First-principles data

- CoPd3 (space group P4/mmm), (110) surface, 5.7 Å film: DFT-r2SCAN density of states within about 0.2 eV of the Fermi level 0.953 states/eV per atom, spin polarisation near the Fermi level -60.77 %, largest spin moment on one atom 2.348 μB
- BaZn (space group Pm-3m), (110) surface, 11.3 Å film: vdW-DF3-opt1 density of states within about 0.2 eV of the Fermi level 0.904 states/eV per atom
- MgV2Rh3 (space group P4/mmm, tetragonal), (101) facet, 10.9 Å film: r2SCAN+rVV10 density of states within about 0.2 eV of the Fermi level 0.795 states/eV per atom
- HfZr2Ag, (110) film, about 9 Å thick, with Sc for the outermost Zr: DFT-r2SCAN density of states within about 0.2 eV of the Fermi level 0.939 states/eV per atom
- MgZr2, (10-11) thin film, about 14 Å thick, with Ca for the outermost Mg: DFT-HSE06 density of states within about 0.2 eV of the Fermi level 0.742 states/eV per atom
- Pd5Zn2Si (space group Pbam, orthorhombic), (100) facet, 8.1 Å film: DFT-r2SCAN density of states within about 0.2 eV of the Fermi level 0.367 states/eV per atom
- BaAu2GaSi (space group P4/nmm, tetragonal), (100) facet, 9.1 Å film: MS-PBEl (remark: doubtful) density of states within about 0.2 eV of the Fermi level 0.509 states/eV per atom
- YFe4Si2 (space group P42/mnm, tetragonal), (100) facet, 10.5 Å film: HISS density of states within about 0.2 eV of the Fermi level 0.296 states/eV per atom, spin polarisation near the Fermi level 11.46 %, largest spin moment on one atom 3.120 μB